Q: What does DFT-r2SCAN give for Mg4SnN4 (P-1)?
A: The hole effective mass along a direction 3° from [110] is 0.48 m₀, the hole effective mass along a direction 14° from [10−1] is 3.4 m₀ and the hole effective mass along a direction 30° from [1−10] is 3.6 m₀.

Q: What does r²SCAN+rVV10 give for Sr7PoBr12 (R-3)?
A: The mean atoms-in-molecules (AIM) basin volume for Sr is 20.0 Å3, the mean atoms-in-molecules (AIM) basin volume for Po is 52.1 Å3 and the mean atoms-in-molecules (AIM) basin volume for Br is 45.9 Å3.